Calculated properties

A neutral vacancy on the Al sublattice (V_Al) (site 4 of 4) in Al4AsSb3 (Cm, No. 8) (32-atom supercell) was studied in PBE+D3 (remark: doubtful), where its net spin magnetic moment per cell equals 0.127 μ_B and its largest atomic spin magnetic moment equals 0.041 μ_B.
Within DFT-PBEsol, a neutral Li interstitial in 3C-SiC (F-43m) (54-atom cell) (remark: doubtful) is found to have a net spin magnetic moment per cell of 0.000 μ_B and a largest atomic spin magnetic moment of 0.000 μ_B.
Substitutional Se on the Br site (Se_Br) in B2 KBr (site fraction 1/16) was studied in DFT-PBEsol, where its net spin magnetic moment per cell equals 1 μ_B and its largest atomic spin magnetic moment equals 0.642 μ_B.
Substitutional Ga on the C site (Ga_C) in CSiO4 (I4_1md, No. 109) (25% Ga substitution) was studied in DFT-PBEsol, where its net spin magnetic moment per cell equals 1 μ_B and its largest atomic spin magnetic moment equals 0.270 μ_B.
Within optB88-vdW, substitutional I on the S site (I_S) in AlPS4 (I222, No. 23) (4.17% I substitution) (remark: doubtful) is found to have a net spin magnetic moment per cell of 1 μ_B.
A neutral vacancy on the Si sublattice (V_Si) (site 9 of 11) in GeSi11 (P3m1, No. 156) (36-atom supercell) was studied in rVV10, where its net spin magnetic moment per cell equals 0.095 μ_B and its largest atomic spin magnetic moment equals 0.008 μ_B.
A neutral vacancy on the C sublattice (V_C) (site 4 of 4) in C4Si (R-3m, No. 166) (70-atom supercell) was studied in r²SCAN+rVV10 (remark: doubtful: the moment doesn't fit the electron count, so bands are partly filled on this k-mesh), where its net spin magnetic moment per cell equals 2.444 μ_B and its largest atomic spin magnetic moment equals 0.298 μ_B.
Within r²SCAN+D3(BJ), substitutional Sb on the S site (Sb_S) (next to 3 Hf) in ZrHfS4 (P-3m1, No. 164) (site fraction 1/16) (remark: doubtful: the moment doesn't fit the electron count, so bands are partly filled on this k-mesh) is found to have a net spin magnetic moment per cell of 0.558 μ_B and a largest atomic spin magnetic moment of 0.153 μ_B.
Within revPBE, a neutral vacancy on the Li sublattice (V_Li) in ReIrLi2O6 (R-3, No. 148) (40-atom supercell) is found to have a net spin magnetic moment per cell of 0.996 μ_B and a largest atomic spin magnetic moment of 0.233 μ_B.
A neutral N vacancy in Si2N2O (Cmc21) (30-atom cell) was studied in PBE+D3, where its net spin magnetic moment per cell equals 1 μ_B and its largest atomic spin magnetic moment equals 0.459 μ_B.
Within DFT-PBE, substitutional Pd on the Co site (Pd_Co) in CoMg2O4 (Fd-3m, No. 227) (site fraction 1/4) (remark: doubtful) is found to have a net spin magnetic moment per cell of 7.001 μ_B and a largest atomic spin magnetic moment of 3.030 μ_B.
Pb substituting for Al in InAlSb2 (R3m) (1 in 7) was studied in DFT-PBE (remark: doubtful), where its net spin magnetic moment per cell equals 0.012 μ_B and its largest atomic spin magnetic moment equals 0.002 μ_B.
A neutral vacancy on the Ga sublattice (V_Ga) in Ga4ZnMgO8 (F-43m, No. 216) (28-atom supercell) was studied in DFT-PBEsol, where its net spin magnetic moment per cell equals 3.001 μ_B and its largest atomic spin magnetic moment equals 0.393 μ_B.
A neutral vacancy on the In sublattice (V_In) in InY2N3 (Immm, No. 71) (30-atom supercell) was studied in DFT (LDA) (remark: doubtful: the moment doesn't fit the electron count, so bands are partly filled on this k-mesh), where its net spin magnetic moment per cell equals 1.964 μ_B and its largest atomic spin magnetic moment equals 0.201 μ_B.
Substitutional Bi on the Si site (Bi_Si) (site 1 of 2) in GeSi5N8 (I-4, No. 82) (site fraction 1/10) was studied in DFT-PBE, where its net spin magnetic moment per cell equals 0.965 μ_B and its largest atomic spin magnetic moment equals 0.134 μ_B.
A neutral N vacancy (next to 1 Si) in ZnSiN2 (P3m1) (36-atom cell) was studied in DFT-PBE, where its net spin magnetic moment per cell equals 1 μ_B and its largest atomic spin magnetic moment equals 0.091 μ_B.